{"formula": "C22H24CuN4O4", "sg": "P-1", "xc": "r2SCAN+rVV10", "calculated least direct gap [eV]": 2.37}